Calculated properties

compound	system	theory	remark	result
the aqueous cleavage of the Si-Si bond of SiH(OH)-Si on an edge of a ten-atom cage cut from silicon and capped with H, as on a (100) face (a cluster model of silicon) by F⁻	3 further explicit waters, etchant at 1 mol/L, associative path	LC-ωPBE-D3(BJ)/SMD//B3LYP-D4	this method missed its lab check; the change with temperature is unreliable	log10 of the Eyring rate per bond in s⁻¹ (80 °C, 1 mol/L of etchant) 1.0
aqueous cleavage of the Si-N bond of Si(OH)3-NHSiH3 (a cluster model of silicon nitride) by acetic acid	3 further explicit waters, etchant at 1 mol/L, associative path	LC-ωPBE-D3(BJ)/SMD//B3LYP-D4	this method missed its lab check; the change with temperature is unreliable; ωB97M-V's Si-N barriers are far below those from measured etch rates	log10 of the Eyring rate per bond in s⁻¹ (80 °C, 1 mol/L of etchant) 3.6
aqueous cleavage of the Si-O bond of Si(OH)-O at a corner of the cage Si4O6, whose other corners bear H (a cluster model of SiO2) by water	3 further explicit waters, in pure water, associative path	r²SCAN-D4/SMD//B3LYP-D4	this method missed its lab check; the change with temperature is unreliable	log10 of the Eyring rate per bond in s⁻¹ (80 °C, in pure water) 4.0; log10 of the Eyring rate per bond in s⁻¹ (160 °C, in pure water) 3.9
acid hydrolysis of the Ga–N bond in the GaN cluster model GaCl2(H2O)-NH2 by aqueous H3O⁺	3 further explicit waters, etchant at 1 mol/L, hydrolysis	PBE0-D3(BJ)/SMD//B3LYP-D4	this method missed its lab check; the change with temperature is unreliable; the metal has fewer neighbors than in many solids, so may react far more easily than its film; the metal may hold too few waters; ωB97M-V's barriers on metals are below measured ones	log10 of the Eyring rate per bond in s⁻¹ (80 °C, 1 mol/L of etchant) 2.5; log10 of the Eyring rate per bond in s⁻¹ (160 °C, 1 mol/L of etchant) 2.7
silicon nitride Si-N hydrolysis (aqueous, H2PO4⁻-assisted, cluster model Si(NHSiH3)2F-NHSiH3)	3 further explicit waters, etchant at 1 mol/L, associative path	r²SCAN-D4/SMD//B3LYP-D4	this method missed its lab check; the change with temperature is unreliable; ωB97M-V's Si-N barriers are far below those from measured etch rates	log10 of the Eyring rate per bond in s⁻¹ (80 °C, 1 mol/L of etchant) 5.5; log10 of the Eyring rate per bond in s⁻¹ (160 °C, 1 mol/L of etchant) 5.1
cleavage of the In–N bond by aqueous OH⁻ in the In(OH)2(H2O)-NHIn(OH)2(H2O) cluster model of InN	3 further explicit waters, etchant at 1 mol/L, hydrolysis	ωB97M-V/C-PCM//B3LYP-D4	this method missed its lab check; the change with temperature is unreliable; the metal has fewer neighbors than in many solids, so may react far more easily than its film; the metal may hold too few waters; ωB97M-V's barriers on metals are below measured ones; forms with a further bridge, which can be much lower, were left out	log10 of the Eyring rate per bond in s⁻¹ (80 °C, 1 mol/L of etchant) 5.3
aqueous oxidation of the Si-Si bond of Si(OSiH3)2(SiH3)-SiH3 (a cluster model of silicon under its native oxide) by HO2⁻	3 further explicit waters, etchant at 1 mol/L, multistep oxidation	LC-ωPBE-D3(BJ)/SMD//B3LYP-D4	this method missed its lab check; the change with temperature is unreliable; rough, as its top isn't a saddle	log10 of the Eyring rate per bond in s⁻¹ (80 °C, 1 mol/L of etchant) 6.1
Si–O bond cleavage in Si(OSiH3)F2-OSiH3 (SiO2 cluster model) by HF with H3PO4 in aqueous solution	3 further explicit waters, etchant at 1 mol/L, its parts already together, associative path	r²SCAN-D4/SMD//B3LYP-D4	this method missed its lab check; the change with temperature is unreliable	log10 of the Eyring rate per bond in s⁻¹ (80 °C, 1 mol/L of preassociated etchant) 4.1; log10 of the Eyring rate per bond in s⁻¹ (160 °C, 1 mol/L of preassociated etchant) 3.7
the aqueous cleavage of the Si-C bond of SiF3-CH3 (a cluster model of a low-k organosilicate) by HF2⁻	4 further explicit waters, etchant at 1 mol/L, associative path	ωB97M-V/C-PCM//B3LYP-D4	this method missed its lab check; the change with temperature is unreliable	log10 of the Eyring rate per bond in s⁻¹ (80 °C, 1 mol/L of etchant) -5.5
H3O⁺-assisted cleavage of the Ta–O bond by HF in water for the TaO(OH)2-OTaO(OH)2 cluster model of Ta2O5	3 further explicit waters, etchant at 1 mol/L, its parts already together, a path on which the metal first binds the new group	PBE0-D3(BJ)/SMD//B3LYP-D4	this method missed its lab check; the change with temperature is unreliable; the metal has fewer neighbors than in many solids, so may react far more easily than its film; the metal may hold too few waters; ωB97M-V's barriers on metals are below measured ones; forms with a further bridge, which can be much lower, were left out	log10 of the Eyring rate per bond in s⁻¹ (80 °C, 1 mol/L of preassociated etchant) 3.1
the aqueous oxidation of the Si-C bond of Si(OSiH3)3-CH3 (a cluster model of a low-k organosilicate) by HO2⁻	3 further explicit waters, etchant at 1 mol/L, multistep oxidation	LC-ωPBE-D3(BJ)/SMD//B3LYP-D4	this method missed its lab check; the change with temperature is unreliable	log10 of the Eyring rate per bond in s⁻¹ (80 °C, 1 mol/L of etchant) -10.5
the aqueous cleavage of the Si-O bond of Si(CH3)(OH)2-OSi(OH)3 (a cluster model of a low-k organosilicate) by water (helped by H3PO4)	3 further explicit waters, etchant at 1 mol/L, direct path with no adduct	PBE0-D3(BJ)/SMD//B3LYP-D4	this method missed its lab check; the change with temperature is unreliable	log10 of the Eyring rate per bond in s⁻¹ (80 °C, 1 mol/L of etchant) -1.0; log10 of the Eyring rate per bond in s⁻¹ (160 °C, 1 mol/L of etchant) -0.7
splitting of the Si(OH)-Si surface dimer at its Si-Si bond by HF2⁻ dissolved in water, on a nine-atom Si(100) cage with added H termination that models silicon	3 further explicit waters, etchant at 1 mol/L, associative path	LC-ωPBE-D3(BJ)/SMD//B3LYP-D4	this method missed its lab check; the change with temperature is unreliable	log10 of the Eyring rate per bond in s⁻¹ (80 °C, 1 mol/L of etchant) 1.7
aqueous cleavage of the Si-N bond of Si(NH2)2F-NHSiH3 (a cluster model of silicon nitride) by NH2OH (by its O)	3 further explicit waters, etchant at 1 mol/L, associative path	PBE0-D3(BJ)/SMD//B3LYP-D4	this method missed its lab check; the change with temperature is unreliable; probably overstates the barrier, as another protonated group would leave first; ωB97M-V's Si-N barriers are far below those from measured etch rates	log10 of the Eyring rate per bond in s⁻¹ (80 °C, 1 mol/L of etchant) 4.8
aqueous cleavage of the Si-O bond of Si(OH)-O at a bridgehead of the cage Si(OSiH2O)3SiH (a cluster model of SiO2) by HF2⁻	3 further explicit waters, etchant at 1 mol/L, associative path	PBE0-D3(BJ)/SMD//B3LYP-D4	this method missed its lab check; the change with temperature is unreliable	log10 of the Eyring rate per bond in s⁻¹ (80 °C, 1 mol/L of etchant) 3.6
HCl-mediated In–Sb bond scission in the InSb model cluster InCl2(H2O)-SbH2 in water	3 further explicit waters, etchant at 1 mol/L, its parts already together, a path on which the metal first binds the new group	r²SCAN-D4/SMD//B3LYP-D4	this method missed its lab check; the change with temperature is unreliable; the metal has fewer neighbors than in many solids, so may react far more easily than its film; the metal may hold too few waters; ωB97M-V's barriers on metals are below measured ones	log10 of the Eyring rate per bond in s⁻¹ (80 °C, 1 mol/L of preassociated etchant) 1.3